| crystal | space group | theory | density of electronic states g(E) within roughly 0.4 eV on either side of the Fermi level [states/eV per atom] |
|---|---|---|---|
| Ca2Ir4ZnP3 | P-4m2 | r2SCAN+D3(BJ) | 0.369 |